First-principles data

With HSE06, we obtain for orthorhombic Ir1 Ta1 in Pmma (remark: doubtful: it includes the strain energy of another functional's geometry) a formation energy of -0.7 eV/atom.
With PBEsol, we obtain for monoclinic Li1 S1 Sb1 in P2$_{1}$/m a formation energy of -0.7 eV/atom.
Calculations on orthorhombic Ag3 As1 Se4 in Pmn2$_{1}$ with r²SCAN yield a formation energy of -0.1 eV/atom.
Calculations on rhombohedral N3 Ta2 V1 in R32 with TM yield a formation energy of -1.3 eV/atom.
Calculations on monoclinic Ga3 In3 Se4 Te2 in Cm with LDA (remark: doubtful: it includes the strain energy of another functional's geometry) yield a formation energy of -0.4 eV/atom.
Calculations on orthorhombic Ce3 In2 in Immm with PBEsol yield a formation energy of -0.2 eV/atom.
Calculations on orthorhombic Ge6 S5 Sn1 Te2 in Imm2 with r²SCAN yield a formation energy of -0.1 eV/atom.
With PBEsol, we obtain for In2GaP2Sb in Cm a formation energy of -0.2 eV/atom.
Calculations on monoclinic Hf1 Lu1 N4 Sc3 in Cm with PBEsol yield a formation energy of -1.8 eV/atom.
With MACE-MPA-0 (machine-learned potential), we obtain for monoclinic La1 O7 Si2 Y1 in C2 a formation energy of -3.4 eV/atom.
Calculations on orthorhombic B2 In1 V5 in Immm with AM05 (remark: doubtful: it includes the strain energy of another functional's geometry) yield a formation energy of -0.2 eV/atom.
Calculations on Mg3Rh2Zn4 in C2/m with r2SCAN+SOC (remark: doubtful: it includes the strain energy of another functional's geometry) yield a formation energy of -0.3 eV/atom.
With r2SCAN+rVV10+SOC, we obtain for Cs2Pd3S4 in Fmmm (remark: doubtful: it includes the strain energy of another functional's geometry) a formation energy of -0.9 eV/atom.
Calculations on HfTiCu in P4/mmm with HSE06 (remark: doubtful: it includes the strain energy of another functional's geometry) yield a formation energy of -0.1 eV/atom.
Calculations on Li2SnPb3Cl10 in P1 with LDA (remark: doubtful: it includes the strain energy of another functional's geometry) yield a formation energy of -1.5 eV/atom.
Calculations on tetragonal Fe2 Hf1 Mg4 Rh8 Zr1 in I4/mmm with PBEsol yield a formation energy of -0.5 eV/atom.
Calculations on orthorhombic Bi1 Cu6 Sb1 Te8 in Amm2 with HSE06 (remark: doubtful: it includes the strain energy of another functional's geometry) yield a formation energy of -0.1 eV/atom.
With WC, we obtain for triclinic Br1 Cl5 Li1 Rb1 Sn1 in P1 (remark: doubtful: it includes the strain energy of another functional's geometry) a formation energy of -1.4 eV/atom.
Calculations on tetragonal La1 Mg5 Sr4 in P4/mmm with rMS-RPBEl (remark: doubtful: it includes the strain energy of another functional's geometry) yield a formation energy of 0.0 eV/atom.
Calculations on rhombohedral Cu1 Rh4 Sc3 in R$\bar{3}$m with r2SCAN+SOC (remark: doubtful: it includes the strain energy of another functional's geometry) yield a formation energy of -0.8 eV/atom.
Calculations on monoclinic Al1 In2 N6 Sc3 in P2/m with optPBE-vdW (remark: doubtful: it includes the strain energy of another functional's geometry) yield a formation energy of -1.1 eV/atom.
Calculations on a sheet of WMoSSe3 in P2/m (1 layer) with optB88-vdW (remark: doubtful: it includes the strain energy of another functional's geometry) yield a formation energy of -0.6 eV/atom.
Calculations on triclinic Ag3 Al4 Au1 S2 Te6 in P1 with HSE06 (remark: doubtful: it includes the strain energy of another functional's geometry) yield a formation energy of -0.5 eV/atom.
Calculations on trigonal Al2 Nb1 O9 Sr3 in P$\bar{3}$m1 with r²SCAN yield a formation energy of -3.1 eV/atom.
With BEEF-vdW, we obtain for trigonal Br6 La1 Pu1 in P$\bar{3}$ (remark: doubtful: it includes the strain energy of another functional's geometry) a formation energy of -2.0 eV/atom.
Calculations on orthorhombic Mg2 S2 Se1 Zn1 in Cmc2$_{1}$ with PBEsol yield a formation energy of -1.1 eV/atom.
Calculations on monoclinic Al1 As5 Ga4 In1 P1 in Cm with PET-OMat-S (machine-learned potential) yield a formation energy of -0.3 eV/atom.
With MACE-MPA-0 (machine-learned potential), we obtain for Cs2HOCl in P21/m a formation energy of -1.7 eV/atom.
With r2SCAN+rVV10, we obtain for tetragonal Fe1 La1 Si3 in I4mm a formation energy of -0.5 eV/atom.
With r2SCAN+rVV10, we obtain for Mg3N2 in Ia-3 a formation energy of -1.0 eV/atom. Experimentally, it has a formation enthalpy of -461.1 kJ/mol (298 K).
With HSE06, we obtain for orthorhombic As1 Hf1 Mg1 Pt2 Sb1 in Fdd2 (remark: doubtful: it includes the strain energy of another functional's geometry) a formation energy of -1.0 eV/atom.
Calculations on hexagonal Cd1 Ga1 Pd6 in P$\bar{6}$m2 with r2SCAN-L yield a formation energy of -0.3 eV/atom.